According to r2SCAN+rVV10 shifted to the HSE06 gap, hexagonal LaAu3(CN)6·3H2O in P6_3/mcm, #193 has a long-wavelength refractive index of 2.04, a high-frequency relative permittivity of 4.16, an index of refraction n for 589 nm light of 2.28, a birefringence Δn at long wavelengths of 0.038, a birefringence at 589 nm of 0.223 and a direct absorption edge (α = 1 μm⁻¹) of 2.35 eV.

At the r²SCAN level, orthorhombic Ti5Sn2Sb in Pbam, #55 shows a Vzz at the Sn nucleus of 6.27 ×10²¹ V/m², a (Vxx − Vyy)/Vzz at the Sn site of 0.03, a Vzz at the Sb nucleus of -16.3 ×10²¹ V/m², a (Vxx − Vyy)/Vzz at the Sb site of 0.58, a modulus of the antimony nuclear quadrupole coupling e²Qq/h of 214 MHz and a highest-frequency Sb NQR line of 60.8 MHz.

According to r²SCAN, orthorhombic NiPd in Cmcm, #63 has a Ni–Ni nearest-neighbor distance of 2.37 angstrom and a minimum Ni–Pd interatomic distance of 2.57 angstrom.

According to r2SCAN+rVV10, monoclinic YScSe3 in C2, #5 has a bulk elastic modulus of 51 GPa.

According to r²SCAN, trigonal CaTaSbO6 in P-31c, #163 has a conduction-band effective mass parallel to the ab plane of 0.61 m_0 and an electron effective mass along c of 15 m_0.

At the r²SCAN level, trigonal YPd2AgGa2 in P-3m1, #164 shows an intraband plasma frequency of 5.85 eV, an rms Fermi velocity ⟨v_F²⟩^(1/2) of 7.50 ×10⁵ m/s, a product of electrical resistivity ρ and carrier mean free path λ of 11.3 ×10⁻¹⁶ Ω m², a minimum plasma energy ħω_p of 5.04 eV, a maximum Drude plasma frequency of 6.21 eV and a ρ0λ along the best axis of 10.2 ×10⁻¹⁶ Ω m².

At the r²SCAN level, tetragonal Pt5TlP in P4/mmm, #123 shows a cell volume per atom of 16.1 Å3/atom.

According to r²SCAN, beta-ditantalum hydride has an average Ta Bader charge of 0.36 e and an average H Bader charge of -0.73 e.